We ran r2SCAN on a Cu substitutional on Ag (CuAg) in Mg4La5Ag in No. 123 (1 of 4 replaced) and found that its a-axis length is 3.942 Å, its lattice constant c is 19.63 Å, its average distance from the dopant site to its 8 nearest neighbors is 3.237 Å and its atomic volume change ΔΩ/Ω_0 is -0.600 %.

When Rb3NbSe3Te in No. 36 is calculated with HSE06, the a-axis length is 10.84 Å, the cell parameter along the b axis is 13.14 Å, the lattice constant c is 8.763 Å, the ρ_calc is 3.800 g/cm^3, the average distance from each atom to its closest neighbor is 2.818 Å and the average distance from Nb to its 4 nearest neighbors is 2.455 Å.

When S substituting for P in TaRhP in Pnma (1 in 8) is calculated with r2SCAN, the a-axis length is 6.274 Å, the cell parameter along the b axis is 3.752 Å, the lattice constant c is 7.209 Å, the average distance from the dopant site to its 9 nearest neighbors is 2.596 Å and the atomic volume change ΔΩ/Ω_0 is 0.557 %.

We ran r²SCAN+D3(BJ) on Zn substituting for Hg in HHgOF in P212121 (1 in 8) and found that its a-axis length is 4.871 Å, its cell parameter along the b axis is 5.818 Å, its lattice constant c is 6.828 Å, its average distance from the dopant site to its 2 nearest neighbors is 2.010 Å and its atomic volume change ΔΩ/Ω_0 is -3.758 %.

We ran r2SCAN on Ti6ZnGa in P4/mmm and found that its a-axis length is 4.008 Å and its lattice constant c is 7.997 Å.

When an I substitutional on Se (ISe) (site 6 of 6) in TiSnTaSe6 in No. 156 (1 of 24 replaced) is calculated with r²SCAN+D3(BJ), the a-axis length is 3.658 Å, the lattice constant c is 18.60 Å, the average distance from the dopant site to its 3 nearest neighbors is 2.964 Å and the atomic volume change ΔΩ/Ω_0 is 2.367 %.

We ran r2SCAN on a Fe substitutional on Pd (FePd) in B2 PdAl in No. 221 (1 of 16 replaced) and found that its a-axis length is 3.044 Å, its average distance from the dopant site to its 8 nearest neighbors is 2.576 Å and its atomic volume change ΔΩ/Ω_0 is -0.759 %.

We ran HSE06 on an In substitutional on Zn (InZn) in wurtz-kesterite Ag2ZnSiS4 (1 of 4 replaced) and found that its a-axis length is 6.490 Å, its cell parameter along the b axis is 6.750 Å, its lattice constant c is 10.31 Å, its average distance from the dopant site to its 4 nearest neighbors is 2.639 Å and its atomic volume change ΔΩ/Ω_0 is 2.375 %.

We ran r2SCAN on W2RuSe4 in No. 2 and found that its a-axis length is 6.688 Å, its cell parameter along the b axis is 6.694 Å and its lattice constant c is 6.843 Å.

When a Sb substitutional on Bi (SbBi) in Pt9In2Bi in No. 123 (1 of 4 replaced) is calculated with r2SCAN, the a-axis length is 4.040 Å, the lattice constant c is 12.16 Å, the average distance from the dopant site to its 12 nearest neighbors is 2.860 Å and the atomic volume change ΔΩ/Ω_0 is -0.485 %.

We ran r2SCAN on Sc3RhGa3Si2 in No. 157 and found that its a-axis length is 6.574 Å and its lattice constant c is 4.032 Å.

We ran r2SCAN on a Sb substitutional on Cr (SbCr) in CrMnPd6 in No. 123 (1 of 4 replaced) and found that its a-axis length is 3.915 Å, its lattice constant c is 7.815 Å, its average distance from the dopant site to its 12 nearest neighbors is 2.789 Å and its atomic volume change ΔΩ/Ω_0 is 1.256 %.